Computed values

Cu2MgSe3SiTe (Cm, No. 8) / rVV10 / computed minimum direct band gap 0.363 eV
CsLiSe (P-6m2, No. 187), keeping the CsLiS lattice / hybrid DFT (HSE06) / computed band gap 3.1 eV
Ge8Pb3Si5 (R3m, No. 160) / DFT-PBEsol / formation energy from the elements 0.2 eV/atom
LaNiZn4 (P-6m2, No. 187) / hybrid DFT (HSE06) / computed band gap 0.0 eV
CoPt8 (I4/mmm, No. 139) / hybrid DFT (HSE06) / computed band gap 0.0 eV
Be4SeTe3 (P-4m2), at 4 GPa / DFT (LDA) / computed band gap 1.6 eV
Fr2MoCuI6 (Fm-3m), at 0.5 GPa / DFT (r2SCAN) (remark: not the ground state) / largest atomic spin magnetic moment 2.588 μB
Fe3Zn (P4/mmm, No. 123) / PBEsol+DMFT / computed band gap 0.0 eV
ZrMoZn4 (F-43m), +1% biaxial strain in the (111) plane / DFT (r2SCAN) (remark: without LO-TO splitting) / highest optical phonon frequency at Γ 315 1/cm
ordered LiNbSe1.5Te0.5 (P3m1, No. 156) / MS-PBEl / formation energy from the elements -1.0 eV/atom
Al3V2Zn3 (C222, No. 21) / DFT (r2SCAN) (remark: doubtful) / Debye temperature derived from elastic moduli 495.3 K
CoCu2O4Sr (P4/mmm, No. 123) / hybrid DFT (HSE06) / volume 14 A^3/atom